Computed values

Q: What does LAK with a full core hole on r2SCAN geometries give for an O atom (neighbours Ga at 1.82 Å (which has 4 O), Ga at 1.89 Å (4 O), In at 2.24 Å (6 O); 1.53 Å from the defect) at an O vacancy (charge +2; the missing O was bonded to 2 Ga and 1 Zn; nearest metals Ga at 1.9 Å, Ga at 2.0 Å, Zn at 2.7 Å, Zn at 2.8 Å and Zn at 3.2 Å) in a-InGaZnO₄ (cooling rate 3 K/ps) (broadening width 1 eV, energies corrected to reproduce the experimental peak in ZnO) (remark: such values missed their lab check; a learned potential made the glass)?
A: The leading-edge position of the O K-edge XAS at σ_abs = 0.25 Mb is 532.36 eV, the center of gravity of the O K-edge absorption from 528 to 548 eV is 538.59 eV, the O K-edge XAS peak position (1st of 2 peaks) is 534.1 eV and the O K-edge NEXAFS peak energy (2nd peak out of 2) is 539.2 eV.

Task: estimate the PBEsol ΔSCF on r2SCAN+rVV10 geometries result for a C atom (bonded to H, O and C, and to 2 Mo of the surface) of intact adsorbed MeCHO on Mo(110)-(2×1) with 0.5 ML of O in threefold hollow sites (at a coverage of 0.89/nm²).
Answer: C 1s core-level binding energy relative to EF (calibrated against one experimental peak) 285.10 eV

Q: What does r2SCAN+rVV10 on rescaled rev-vdW-DF2 geometries give for hydrogen ingress at the (0001) face of ruthenium (15.7 at./nm² of adsorbed H (9 per simulation cell), surface-to-subsurface migration of the weakest-bound atom between its most stable sites, final depth up to 2.15 Å, others as surface spectators) (remark: not checked against measurements)?
A: The overall electronic energy barrier (w/o ZPVE) is 0.98 eV.

Q: What does harmonic transition-state theory on r2SCAN+rVV10//rev-vdW-DF2 give for the reaction RhCp(CO)2* → Rh(cyclo[CCHCHCHCH])(CO)2* + H* on Rh(111) precovered with 1.9 (Cp) per nm² (surface cell area 1.57 nm²) (remark: the same calculation in rev-vdW-DF2 missed its lab check on clean surfaces' barriers; the slab's lower magnetic state isn't used; may be too fast, as any rise to the separated fragments isn't counted)?
A: The log₁₀ of the forward rate constant kf (s⁻¹) at 200 °C is 6.8, the log₁₀ of the forward rate constant kf (s⁻¹) at 300 °C is 7.8, the log₁₀ of the forward rate constant kf (s⁻¹) at 400 °C is 8.5 and the base-10 logarithm of the reaction probability per incident gas molecule at 300 °C, if not blocked by the layer is 0.0.

Task: estimate the transition-state theory on r2SCAN+rVV10 result for tricarbonyl(trimethylenemethane)ruthenium adsorbed on a full inhibitor layer of (dimethylamino)trimethylsilane (bound by SiMe3(NMe2) → SiC5H14N* + ½ H2; 2.0 per nm²), less one molecule per cell, on clean (110) surface of tungsten (1.48 nm² supercell) (remark: not checked against measurements; with estimated vibrations).
Answer: Arrhenius E_des for intact molecular desorption at 250 °C 5.41 eV, base-10 logarithm of the Arrhenius A factor for non-dissociative desorption in s⁻¹ at 250 °C 20.3, decadic logarithm of the molecular desorption rate constant in s⁻¹ at 150 °C -44.2, decadic logarithm of the molecular desorption rate constant in s⁻¹ at 250 °C -31.8 and decadic logarithm of the molecular desorption rate constant in s⁻¹ at 350 °C -23.5

Task: estimate the r2SCAN+rVV10 result for polar orthorhombic (Pca21) ZrO2 with Gd on 6.25% of the cation sites and Nb on 6.25% of the cation sites (stress-free, one quasi-random Zr28Gd2Nb2O64 cell, uniform polarization reversal with oxygen crossing the cation planes, through Pbcm) (remark: this method missed its lab check; real films switch at far lower fields).
Answer: ideal coercive field from the steepest point of the switching energy profile, forward 13.3 MV/cm and intrinsic Ec from the steepest slope of the path (backward) 13.2 MV/cm

Q: What does ωB97X-D3(BJ) give for the gas-phase reaction HfCpCl3 + SiF(OH)(OSiH3)2 → Hf(OSiF(OSiH3)2)CpCl2 + HCl (second reactant: a molecular model of a silanol beside a fluoride; surface modeled: silica)?
A: The length of the first reactant's hafnium–chlorine bond undergoing reaction is 2.35 Å, the Mayer bond order of the first reactant's reacting hafnium–chlorine bond is 1.10, the q(Hf) (Hirshfeld, reactant 1) is 0.56 e, the H–O bond length (reacting bond, second reactant) is 0.96 Å and the H-O Mayer BO (reacting bond, reactant 2) is 0.93.

Q: What does r²SCAN give for a Si dangling bond (backed by two Si and one Ge, a centre of the Pb family) near the interface of SiO₂ on Si₀.₇₅Ge₀.₂₅(001) strained to the silicon lattice (0.9 Å into the Si0.75Ge0.25 from interface 1, total charge 0, reaction: Si-H + H2O → Si-OH + H2) (remark: one path at one site in one model; an end point may not be fully relaxed; not checked against measurements)?
A: The transition-state energy relative to the isolated neutral passivated site and gas-phase H₂O is 1.38 eV and the final-state energy EFS measured from the neutral passivated site and gas-phase H₂O at infinite separation is -0.43 eV.

Task: estimate the ωB97M-V//ωB97X-D3(BJ) result for the gas-phase dissociative electron attachment e⁻ + SnMe(CF3) → SnMe⁻ + CF3 (remark: not checked against measurements).
Answer: thermochemical threshold Eth(0 K) 1.71 eV

Task: estimate the RPBE//r2SCAN+rVV10 result for the reaction Al(C2H5)2* + F* + C2H6(g) → Al(C2H5)3* + HF(g) at a top Al atom (originally bonded to 5 F) on α-AlF3(01-12) at its fivefold site (1.92 nm² cell) (remark: not checked against measurements; a state may be metastable).
Answer: ΔE of ligand uptake 2.19 eV

Task: estimate the a mean-field microkinetic model on r2SCAN+rVV10//rev-vdW-DF2 (worse than guessing on published processes) result for CoSi₂-on-CoSi₂(111) thermal ALD (Si-terminated starting surface, Co(CH₂CHCH₂)(CO)₃ pulse then SiH₄ pulse) (doses: 10 Pa for 2 s then 100 Pa for 10 s, with 5 s purges) (remark: this model missed its lab check; growth from the precursor alone may be false; the model has no sink for the precursor's carbon, so any that stays limits growth; unlimited, CVD-like growth from an endless supply of gas, with solid C favoured).
Answer: net Co GPC at 400 °C 7.2 atoms/nm² and net Si GPC at 400 °C 14 atoms/nm²

Q: What does rev-vdW-DF2//r2SCAN+rVV10 give for the reaction HfCl4 → HfCl3* + Cl* at a full inhibitor layer of bis(dimethylamino)dimethylsilane (bound by SiMe2(NMe2)2 → SiC4H12N* + C2H6N*; 1.1 per nm²) on TiN (100), bare (1.78 nm² supercell) (remark: not checked against measurements; includes a rearrangement of the surface; its electronic state is in doubt; other bonds change too)?
A: The energy change of reaction from isolated reactants to adsorbed products is -2.16 eV.